DFT results

compound, case, method, smallest distance between an tantalum atom and any tungsten atom [Å], tantalum solute charge by Bader partitioning [e], "increase in normal expansion over the pure, solute-free grain boundary [Å]"
Ta-decorated Σ3 (111)[1-10] STGB of BCC W, "substituting for W, 5.75 solute atoms per nm²", DFT (r2SCAN), 2.88, 1.00, 0.11